Simulation summary

- ordered Ba₀.₅Sr₀.₅Te in #166: PBEsol+D3 lowest ω_opt(Γ) (< 0 if imaginary) 85.15 cm^-1
- LuSbI₆ in #5: SevenNet-0+D3(BJ) (machine-learned potential) lowest ω_opt(Γ) (< 0 if imaginary) 30.97 cm^-1